Simulation summary

When a (010)-oriented film of CuPdCa3 (about 8 Å thick, orientation given in the ordered crystal's axes, with barium in place of the outermost calcium) is calculated with HSE06 (remark: doubtful: this k-mesh is coarse for a metal), the work function Φ is 2.5 eV.
We ran r²SCAN+rVV10 on a (10-10)-oriented AgCo surface [P-3m1, #164] (4.7 Å thick film) and found that its work function Φ is 4.6 eV.
We ran HISS on a (110)-oriented Rh2FeTi3 surface [P4/mmm, #123] (8.2 Å thick film) and found that its work function Φ is 4.4 eV.
When a (10-10)-oriented VCaGe3 surface [P63/mmc, #194] (21.3 Å thick film) is calculated with PBEsol, the work function Φ is 4.1 eV.
When the (110) surface of Sr2AgBi [Fm-3m] (8.4 Å film) is calculated with TM, the work function Φ is 3.0 eV.
We ran PBEsol on the (110) surface of Ag8Zn2Ga [C2/m] (7.8 Å film) and found that its work function Φ is 4.3 eV.
We ran PBEsol on a (10-10)-oriented Cu7Ni2 surface [P-31m, #162] (3.7 Å thick film) and found that its work function Φ is 4.5 eV.
We ran HSE06 on a (110)-oriented PtFeSc2 surface [P4/mmm, #123] (9.0 Å thick film) and found that its work function Φ is 3.6 eV.
We ran r2SCAN on a (110)-oriented In4La5Sr surface [P4/mmm, #123] (11.0 Å thick film) and found that its work function Φ is 3.0 eV.
When a (100)-oriented CuPd2Hf surface [I4/mmm, #139] (3.9 Å thick film) is calculated with HSE06, the work function Φ is 4.2 eV.
When the (100) surface of Au3Ag [I4/mmm] (4.1 Å film) is calculated with r2SCAN (remark: doubtful), the work function Φ is 5.0 eV.
We ran HSE06 on a (010)-oriented CuPt2Co2 surface [Imm2, #44] (3.6 Å thick film) and found that its work function Φ is 4.6 eV.
When a (100)-oriented InRh2Pu2 surface [P4/mbm, #127] (7.4 Å thick film) is calculated with PBEsol, the work function Φ is 3.2 eV.
We ran HISS on a (11-20)-oriented CuNiBa2 surface [R3m, #160] (8.6 Å thick film) and found that its work function Φ is 2.4 eV.
We ran r²SCAN+SOC on a (10-10)-oriented Al4MgSr surface [P6/mmm, #191] (12.0 Å thick film) and found that its work function Φ is 4.2 eV.
When a (110)-oriented film of CoNbTi2 (about 8 Å thick, orientation given in the ordered crystal's axes, with iridium in place of the outermost cobalt) is calculated with r2SCAN, the work function Φ is 4.3 eV.
When a (110)-oriented film of AlCuNiTi (thickness ≈ 8 Å) is calculated with PBEsol, the work function Φ is 4.4 eV.
We ran r2SCAN on a (11-20)-oriented InZnPtBa surface [R3m, #160] (9.0 Å thick film) and found that its work function Φ is 3.2 eV.
When a (10-10)-oriented film of InRuLa3 (about 13 Å thick, orientation given in the ordered crystal's axes, with lutetium in place of the outermost lanthanum) is calculated with r2SCAN, the work function Φ is 3.2 eV.
We ran PBEsol on a (111)-oriented SnRh3 surface [Pm-3m, #221] (4.5 Å thick film) and found that its work function Φ is 4.7 eV.
We ran HSEsol on a (110)-oriented film of Cu4RuY5 (thickness ≈ 7 Å) and found that its work function Φ is 3.4 eV.
When a (11-20)-oriented NiPt2Co surface [R-3m, #166] (5.3 Å thick film) is calculated with PBEsol, the work function Φ is 5.1 eV.
When a (110)-oriented InCuAuY surface [F-43m, #216] (4.8 Å thick film) is calculated with HSE06, the work function Φ is 3.6 eV.
We ran SCAN+rVV10 on a (0001)-oriented Al4Ni2Co surface [R-3m, #166] (19.4 Å thick film) and found that its work function Φ is 4.4 eV.
When a (010)-oriented ZnCd2MgO4 surface [C2/m, #12] (7.9 Å thick film) is calculated with PBEsol, the work function Φ is 4.8 eV.
When the (100) surface of CaRu2GeAs [I4mm] (6.3 Å film) is calculated with r2SCAN, the work function Φ is 4.2 eV.
We ran HSE06 on a (11-20)-oriented CuAu3 surface [R-3m, #166] (8.5 Å thick film) and found that its work function Φ is 4.8 eV.
When a (010)-oriented film of In2ZnPdPt2Hf3 (film thickness ca. 13 Å, Miller–Bravais indices {10-10} in the hexagonal parent, Tl substitution at the outermost In positions) is calculated with HSE06, the work function Φ is 4.2 eV.
We ran r2SCAN on a (001)-oriented InAu3Sb2 surface [I4/mmm, #139] (8.6 Å thick film) and found that its work function Φ is 4.6 eV.
When a Ni dopant on a Pd site (NiPd) in a sheet of Pd2FeO6 (1 out of 8) is calculated with PBEsol+SOC, the work function Φ is 7.0 eV.
We ran vdW-DF-cx on a (100)-oriented AlZn3La surface [I4mm, #107] (6.5 Å thick film) and found that its work function Φ is 3.1 eV.
We ran LDA on a (001)-oriented film of WNb2 (~10 Å thick, outermost Nb replaced by Mo) and found that its work function Φ is 4.2 eV.